Computed values

KLaSiCO6 (space group Pmn2_1, #31) | PBE+D3(BJ) (remark: doubtful: it includes the strain energy of another functional's geometry) | KLaC2O6–KLaSi2O6 mixing energy (Pmn21 endmembers as reference): 7.589 meV atom⁻¹